DFT results

Compound  Space group  Case  Theory  Remark  Effective mass of electrons [m0]
pre-perovskite PbTiO3  I4/m  +2% uniaxial strain along [110]  GGA-PBE  -  1.09
ZnCdGaSc3O8  R3m  on the lattice of ZnCdGaAl3O8  r²SCAN  -  0.40
Ge2SiN4  I-42d  (001) plane strained biaxially by +2%, remaining dimensions unchanged  LDA  -  0.30
BiVC2  P63mc  -  r2SCAN+rVV10  doubtful: the gap is so narrow that the bands may be inverted  0.77
Sn2Ge2SeTe3  Cm  ε = +1.6% along [001], all other strain components zero  r²SCAN  -  0.18
CdPbO2  -  2D slab, biaxial in-plane strain ε = -1%  rev-vdW-DF2  -  0.84
LaAs3O9  C2221  -  r²SCAN  -  0.66
hafnium silicate  R-3m  (0001) in-plane biaxial strain of +1.5%  LDA  -  0.65
Sc5InN6  Cmmm  +2% biaxial strain in the (100) plane  r²SCAN  -  0.31
In2GaAlAs2P2  Pmm2  +1.5% shear strain between [100] and [010]  PBE+D3(BJ)  -  0.09
GaAlO3  R32  -  PW91  -  0.32
LaLu2ScO6  P3m1  -  GGA-PBE  -  1.38
Na3OCl  Pm-3m  (111) in-plane biaxial strain of -1%  TASK  -  0.46
Sc4GaAl2N7  R3m  -  GGA-PBE  -  0.42
Cs4InNbBr12  R-3m  ε = +1.6% along [11-20], all other strain components zero  GGA-PBEsol  doubtful  2.67
HfPtS4  P2/m  -  PBE+D3(BJ)  -  0.44